Compound & Symmetry & Case & Method & Density of states within about 0.4 eV of the Fermi level [states/eV per atom] \\
\hline
SrRu$_2$IrGa$_4$ & R$\bar{3}$m & Pt$_{Ir}$ defect, substitution level 1/4 & r2SCAN+rVV10+SOC & 0.476 \\